Simulation summary

Q: What does transition-state theory on rev-vdW-DF2//r²SCAN+rVV10 give for the reaction SiH3CH3(g) → SiH3* + CH3* (dissociative adsorption) at neighbouring atoms of two dimers in one row (bare Si and bare Si) on otherwise hydrogen-terminated Si(001) 2x1 surface (in-plane supercell area 2.36 nm²) (remark: r2SCAN+rVV10 missed its lab check on barriers)?
A: The lg(r/s⁻¹) per free surface site, gas → TS, 1 Torr, 400 °C is -3.0, the lg(r/s⁻¹) per free surface site, gas → TS, 1 Torr, 600 °C is -1.9, the lg(r/s⁻¹) per free surface site, gas → TS, 1 Torr, 800 °C is -1.2, the lg(r/s⁻¹) per free surface site, gas → TS, 1 Torr, 1000 °C is -0.6, the log k (base 10, s⁻¹) referenced to the adsorbed state, T = 400 °C is 4.1 and the log k (base 10, s⁻¹) referenced to the adsorbed state, T = 600 °C is 5.9.

Q: What does transition-state theory on HSE06-D3(BJ)//r²SCAN+rVV10 with a CCSD(T) cluster correction give for the etch step (*O)SiF3 + COF2(g) → *OCOF + SiF4(g) (COF2 breaking the last Si-O back bond; once the site has reacted with 1 HF) on amorphous SiO2 with 4.1 F per nm² (at the Si that starts bonded to F at 1.56, F at 1.57, F at 1.57 and O at 1.61 Å, whose 1.61 Å bond breaks, 1.45 nm² cell) (remark: r2SCAN+rVV10 missed its lab check on barriers; one patch of a glass that a learned potential made; one site of one small amorphous model; the surface is metastable, as it has a lower form)?
A: The common logarithm of the rate in s⁻¹ per empty site for crossing the barrier from the gas at 1 Torr and 25 °C is -23.7, the common logarithm of the rate in s⁻¹ per empty site for crossing the barrier from the gas at 1 Torr and 250 °C is -13.5, the common logarithm of the rate in s⁻¹ per empty site for crossing the barrier from the gas at 1 Torr and 600 °C is -7.9, the decadic logarithm of the barrier-crossing rate constant in s⁻¹ from the adsorbed state at 25 °C is -15.9 and the decadic logarithm of the barrier-crossing rate constant in s⁻¹ from the adsorbed state at 250 °C is -4.8.

Task: estimate the transition-state theory on rev-vdW-DF2//r²SCAN+rVV10 result for the reaction SiH2Cl2(g) → SiHCl2* + H* (dissociative adsorption; SiHCl2 goes to the Ge atom and H to the Si atom) at the two atoms of one dimer (bare Ge and bare Si) on clean Ge(001)-2×1 (2.56 nm² cell) (remark: r2SCAN+rVV10 missed its lab check on barriers).
Answer: lg(r/s⁻¹) per free surface site, gas → TS, 1 Torr, 300 °C 0.3, lg(r/s⁻¹) per free surface site, gas → TS, 1 Torr, 400 °C 0.5, lg(r/s⁻¹) per free surface site, gas → TS, 1 Torr, 500 °C 0.7, log k (base 10, s⁻¹) referenced to the adsorbed state, T = 300 °C 8.2, log k (base 10, s⁻¹) referenced to the adsorbed state, T = 400 °C 8.8 and log k (base 10, s⁻¹) referenced to the adsorbed state, T = 500 °C 9.3